We ran RPBE//rev-vdW-DF2 on AlH(CH3)2* → Al(CH3)2* + H* on Al/Ni-terminated NiAl(110) with 3.7 Cp/nm² preadsorbed (lateral cell area: 1.64 nm²) (remark: the layer rearranges into a higher form than its reference, and a lower one may exist; the clean surface's cell may differ in width) and found that its ΔETS relative to the clean surface (gas-phase reference for both) is 0.97 eV.
We ran RPBE//rev-vdW-DF2 on the reaction Rh(C2H4)2(acac)* → Rh(C2H4)(acac)* + C2H4* on Rh(111) precovered with 15.9 Zn per nm² (1.57 nm² cell, acac: acetylacetonate) (remark: it binds differently on the clean surface; the clean surface's value is doubtful) and found that its ΔETS relative to the clean surface (gas-phase reference for both) is 0.76 eV.
We ran rev-vdW-DF2 on the reaction AlH3(N(CH3)3)* → AlH2(N(CH3)3)* + H* on Al/Rh-terminated RhAl(110) precovered with 11.9 F per nm² (1.01 nm² cell) (remark: this method missed its lab check on clean surfaces' barriers; the layer has a lower arrangement that the search missed; the saddle has no imaginary mode on a rigid slab; the surface itself rearranges; counts from the reactant's rearranged layer; may include a further rebuilding of the surface; the saddle is mainly another motion than the bond's breaking; the clean surface's value is doubtful) and found that its ΔETS relative to the clean surface (gas-phase reference for both) is -0.91 eV.
When CH3CH2I* → CH2CH2I* + H* on Ru(0001) precovered with 1.3 dmpd nm⁻² (1.59 nm² cell, dmpd: 2,4-dimethylpentadienyl) is calculated with RPBE//rev-vdW-DF2 (remark: the saddle is mainly another motion than the bond's breaking; a reactant or product has no intact minimum; the clean surface's cell may differ in width; the clean surface's value is doubtful; further bonds break past the saddle), the ΔETS relative to the clean surface (gas-phase reference for both) is 0.28 eV.
When the formation of HCOO* and H* from HCOOH* on the Ir(211) slab with Cp preadsorbed at a surface density of 1.6 nm⁻² (lateral cell area: 1.82 nm²) is calculated with RPBE//rev-vdW-DF2 (remark: the clean surface's cell may differ in width), the ΔETS relative to the clean surface (gas-phase reference for both) is 0.04 eV.
When Si3H8(ads) → SiH3SiH2SiH2(ads) + H(ads) over F-precovered (12.3 per nm²) Ru/Si-terminated RuSi(110) of the CsCl type (lateral cell area: 0.97 nm²) is calculated with r2SCAN+rVV10//rev-vdW-DF2 (remark: the same calculation in rev-vdW-DF2 missed its lab check on clean surfaces' barriers; the layer has a lower arrangement that the search missed; the surface itself rearranges; counts from the reactant's rearranged layer; may include a further rebuilding of the surface; the clean surface was searched harder than the layer), the ΔETS relative to the clean surface (gas-phase reference for both) is 2.51 eV.
We ran optB88-vdW//rev-vdW-DF2 on the reaction Rh(CH2CHCH2)* → Rh* + CH2CHCH2* on Si-terminated MnP-type RhSi(011) (axes b < a < c) precovered with 15.2 Si per nm² (lateral cell area: 1.58 nm²) (remark: the same calculation in rev-vdW-DF2 missed its lab check on clean surfaces' barriers; the saddle has no imaginary mode on a rigid slab; the surface itself rearranges; the clean surface's value is doubtful) and found that its ΔETS relative to the clean surface (gas-phase reference for both) is -1.16 eV.
When Si2H6* → SiH3SiH2* + H* on Si-terminated NbSi2(10-12) with 13.7 Si/nm² preadsorbed (lateral cell area: 1.53 nm²) is calculated with RPBE//rev-vdW-DF2 (remark: the layer has a lower arrangement that the search missed; it binds differently on the clean surface), the ΔETS relative to the clean surface (gas-phase reference for both) is 1.16 eV.
When the reaction chd* → cyclo[CH2CHCHCHCHCH]* + H* on Mo(110) precovered with 10.7 CO per nm² (1.12 nm² cell, chd: 1,3-cyclohexadiene) is calculated with r2SCAN+rVV10//rev-vdW-DF2 (remark: the same calculation in rev-vdW-DF2 missed its lab check on clean surfaces' barriers; it binds differently on the clean surface; the top lies below the separated reactants or products), the ΔETS relative to the clean surface (gas-phase reference for both) is 2.14 eV.
We ran optB88-vdW//rev-vdW-DF2 on AlCl3* → AlCl2* + Cl* on Al-terminated RuAl(100) with 5.6 Cl nm⁻² preadsorbed (lateral cell area: 1.07 nm²) (remark: the same calculation in rev-vdW-DF2 missed its lab check on clean surfaces' barriers; the saddle has no imaginary mode on a rigid slab; the search may have missed a lower arrangement of the layer; the clean surface's value is doubtful) and found that its ΔETS relative to the clean surface (gas-phase reference for both) is 0.50 eV.
When the reaction Co(acac)2* → Co(CH3C(O)CHC(CH2)O)(acac)* + H* on Si-terminated CoSi2(111) precovered with 4.0 CH3 per nm² (1.49 nm² cell, acac: acetylacetonate) is calculated with rev-vdW-DF2 (remark: this method missed its lab check on clean surfaces' barriers; the surface itself rearranges; it binds differently on the clean surface), the ΔETS relative to the clean surface (gas-phase reference for both) is 0.43 eV.
When the reaction H2* → 2 H* on Si-terminated Mo3Si(110) precovered with 8.9 Si per nm² (lateral cell area: 1.35 nm²) is calculated with r2SCAN+rVV10//rev-vdW-DF2 (remark: the same calculation in rev-vdW-DF2 missed its lab check on clean surfaces' barriers; DFT didn't follow the whole path; it binds differently on the clean surface), the ΔETS relative to the clean surface (gas-phase reference for both) is 0.49 eV.
We ran RPBE//rev-vdW-DF2 on the reaction TaI5* + Si* -> TaI4* + SiI* on silicon-terminated TaSi2(10-12) precovered with 11.8 Si/nm² (lateral cell area: 1.53 nm²) (remark: the barrier may be too high, as the path starts above the reactants' lowest state; the surface itself rearranges; the clean surface was searched harder than the layer) and found that its ΔETS relative to the clean surface (gas-phase reference for both) is 0.80 eV.
When the reaction Ti(N(CH3)2)2Cl2* → Ti(CH3NCH2)(N(CH3)2)Cl2* + H* on Si-terminated C54-TiSi2(111) precovered with 13.9 H per nm² (1.36 nm² cell) is calculated with optB88-vdW//rev-vdW-DF2 (remark: the same calculation in rev-vdW-DF2 missed its lab check on clean surfaces' barriers; the surface itself rearranges; may include a further rebuilding of the surface; it binds differently on the clean surface), the ΔETS relative to the clean surface (gas-phase reference for both) is 1.01 eV.
When the reaction SiH4* → SiH3* + H* on Co/Si-terminated CoSi(100) precovered with 4.3 PF3 per nm² (1.17 nm² cell) is calculated with optB88-vdW//rev-vdW-DF2 (remark: the same calculation in rev-vdW-DF2 missed its lab check on clean surfaces' barriers; the clean surface's value is doubtful), the ΔETS relative to the clean surface (gas-phase reference for both) is 0.03 eV.
We ran r2SCAN+rVV10//rev-vdW-DF2 on the reaction Ni(iPr-dad)2* → Ni(CH3CH(CH3)NCHCHNC(CH3)CH3)(iPr-dad)* + H* on Ni/Si-terminated NiSi(111) precovered with 3.9 I per nm² (1.54 nm² cell, iPr-dad: 1,4-diisopropyl-1,4-diazabutadiene) (remark: the same calculation in rev-vdW-DF2 missed its lab check on clean surfaces' barriers; it binds differently on the clean surface) and found that its ΔETS relative to the clean surface (gas-phase reference for both) is 0.96 eV.
When SiH2I2(ads) → SiH2I(ads) + I(ads) on Si-terminated IrSi(011), axes b < a < c, at an Ir precoverage of 19.1 nm⁻² (lateral cell area: 1.57 nm²) is calculated with r2SCAN+rVV10//rev-vdW-DF2 (remark: the same calculation in rev-vdW-DF2 missed its lab check on clean surfaces' barriers; the surface itself rearranges; the saddle is mainly another motion than the bond's breaking; the clean surface's value is doubtful), the ΔETS relative to the clean surface (gas-phase reference for both) is -0.84 eV.
We ran rev-vdW-DF2 on the reaction Cu(hfac)2* → Cu(hfac)* + hfac* on Al-terminated θ-CuAl2(001) precovered with 21.9 Cu per nm² (1.83 nm² cell, hfac: hexafluoroacetylacetonate) (remark: this method missed its lab check on clean surfaces' barriers; the surface itself rearranges; counts from the reactant's rearranged layer; the layer is metastable; only an estimate, as no saddle converged; it binds differently on the clean surface) and found that its ΔETS relative to the clean surface (gas-phase reference for both) is 3.02 eV.
When the reaction NiCp(NO)* → Ni(cyclo[CCHCHCHCH])(NO)* + H* on Ni-terminated δ-Ni2Si(100) (axes b < a < c) precovered with 15.3 Si per nm² (lateral cell area: 1.05 nm²) is calculated with optB88-vdW//rev-vdW-DF2 (remark: the same calculation in rev-vdW-DF2 missed its lab check on clean surfaces' barriers; a lower path, on which other bonds change too, may exist; it binds differently on the clean surface), the ΔETS relative to the clean surface (gas-phase reference for both) is 1.33 eV.
When the reaction MoH2Cp2* → MoH2(cyclo[CCHCHCHCH])(Cp)* + H* on Si-terminated tetragonal MoSi2(112) precovered with 3.6 N(CH3)2 per nm² (lateral cell area: 1.65 nm²) is calculated with r2SCAN+rVV10//rev-vdW-DF2 (remark: the same calculation in rev-vdW-DF2 missed its lab check on clean surfaces' barriers; it binds differently on the clean surface), the ΔETS relative to the clean surface (gas-phase reference for both) is 0.81 eV.
When the reaction NiCp(NO)* → Ni(cyclo[CCHCHCHCH])(NO)* + H* on Si-terminated NiSi2(111) precovered with 5.2 I per nm² (1.15 nm² cell) is calculated with RPBE//rev-vdW-DF2 (remark: it binds differently on the clean surface), the ΔETS relative to the clean surface (gas-phase reference for both) is 1.35 eV.
We ran r2SCAN+rVV10//rev-vdW-DF2 on WBr5* dissociation into WBr4* and Br* on the Si-terminated (112) surface of tetragonal WSi2 with 5.6 preadsorbed I atoms per nm² (lateral cell area: 1.24 nm²) (remark: the same calculation in rev-vdW-DF2 missed its lab check on clean surfaces' barriers; the layer has a lower arrangement that the search missed; the surface itself rearranges; the layer rearranges into a higher form than its reference, and a lower one may exist; may include a further rebuilding of the surface; it binds differently on the clean surface) and found that its ΔETS relative to the clean surface (gas-phase reference for both) is 3.26 eV.